Calculated properties

r²SCAN gives Li4W2Mn3H18 (space group Imm2) a calculated bandgap of 0.00 eV.
r²SCAN predicts that Li₂NiMo₃N₆ (11-23) (space group P6₃/mcm, No. 193) has a surface energy of 1.81 J/m2.
r²SCAN gives hexagonal Cr₅Si₃ (10-10) a surface energy of 2.38 J/m2.
HSE06 predicts that LiMg₈Mn₂ScV₃O₁₅ (space group Cm, No. 8) has a volume of 9.7 Å³ per atom.